Calculated properties

Calculations on the reaction Zr(cyclo[CCHCHCHCH])(Cp)* → Zr(Cp)* + cyclo[CCHCHCHCH]* on Al-terminated D023-ZrAl3(110) with RPBE//rev-vdW-DF2 (remark: this method puts whole depositions too far uphill; an adsorbate's ring lies on the surface, and has nearly left its metal) yield a surface reaction energy ΔE, each adsorbate in its own cell of -0.11 eV.
With LC-ωPBE-D3(BJ)/SMD//B3LYP-D4, we obtain for the rupture of the B–O bond of B(OH)F-OSi(OH)$_3$ (a molecular model of borosilicate glass) by the H$_2$F$_3$⁻ anion in water (3 additional explicit water molecules, 1 M etchant, associative mechanism) (remark: this method missed its lab check; the change with temperature is unreliable; rough, as its top isn't a saddle) a log₁₀(k$_{TST}$/s⁻¹) per bond (80 °C, [etchant] = 1 M) of 5.9.
Calculations on the gas-phase dissociative ionization e⁻ + SnCl2(SMe2) → SnCl2 + Me2S⁺ + 2 e⁻ with CCSD(T)//ωB97X-D3(BJ) (remark: not checked against measurements) yield an E$_{th}$ (thermochemical, 0 K) of 9.48 eV.
Calculations on rhenium at the Σ3 (112)[1$\bar{1}$0] symmetric tilt grain boundary in fcc copper (segregation site: most compressed Cu, boundary area per solute atom = 0.63 nm²) with r2SCAN (remark: this method missed its lab check) yield an E$_{seg}$ vs. substitutional solute in bulk Cu (E$_{seg}$ < 0: segregation favored) of 0.22 eV.